Simulation summary

Ag4Zr3Ge2 in P-62m, #189 (-3% biaxial strain in the (0001) plane) was studied in PBE, where its strain normal to the (0001) plane equals 4.353 %.
Within PBE, GaScYN3 in P3m1, #156 (+1.5% biaxial strain in the (0001) plane) is found to have a strain normal to the (0001) plane of -0.728 %.
Within PBEsol, ordered Ba1.5Sr1.5MnN3 in P-6, #174 (+1.5% biaxial strain in the (0001) plane) is found to have a strain normal to the (0001) plane of -1.012 %.
Within r²SCAN, Ca3WO6 in R-3 (+2% biaxial strain in the (0001) plane) is found to have a strain normal to the (0001) plane of -2.151 %.
2H-Si0.5Ge0.5 (+2% biaxial strain in the (0001) plane) was studied in PBEsol, where its strain normal to the (0001) plane equals -0.544 %.
Within PBE, Al2Hf5C3 in R-3m, #166 (-2.4% biaxial strain in the (0001) plane) is found to have a strain normal to the (0001) plane of 1.261 %.
Within PBE+D3(BJ), Mo2SSe3 in P-6m2 (-1.5% biaxial strain in the (0001) plane) is found to have a strain normal to the (0001) plane of 0.585 %.
Within PBEsol, ordered Mg0.25Zn0.75O in P3m1, #156 (-1.2% biaxial strain in the (0001) plane) is found to have a strain normal to the (0001) plane of 1.247 %.
K6ZnTe4 in P63mc (-1% biaxial strain in the (0001) plane) was studied in PBE, where its strain normal to the (0001) plane equals 1.046 %.
Zn5MgS4Te2 in P3m1, #156 (+4.5% biaxial strain in the (0001) plane) was studied in PBEsol, where its strain normal to the (0001) plane equals -2.605 %.
Within PBE, YGdO2 in R3m, #160 (+1% biaxial strain in the (0001) plane) is found to have a strain normal to the (0001) plane of -0.637 %.
Within PBEsol, ordered ZnSe0.5Te0.5 in P3m1, #156 (+1% biaxial strain in the (0001) plane) is found to have a strain normal to the (0001) plane of -0.576 %.